Calculated properties

According to r²SCAN, LaYPd4 in F-43m has a theoretical density of 9.34 g/cc, an energy relative to the most stable decomposition products of 96 meV per atom, a crystal binding energy relative to isolated atoms of 4.87 eV per atom and a N(EF) of 0.26 per eV per atom.
At the r2SCAN+rVV10 level, MgAlCrS4 in Pnma shows a theoretical density of 2.90 g/cc, an energy relative to the most stable decomposition products of -8 meV per atom and a crystal binding energy relative to isolated atoms of 4.43 eV per atom.
According to r²SCAN, ZrIrSn in P-62c (no spin) has a theoretical density of 11.59 g/cc, a crystal binding energy relative to isolated atoms of 6.19 eV per atom and a N(EF) of 0.422 per eV per atom.
According to r²SCAN, PbSiO4 in I-4 has a theoretical density of 4.63 g/cc, an energy relative to the most stable decomposition products of 223 meV per atom and a crystal binding energy relative to isolated atoms of 4.91 eV per atom.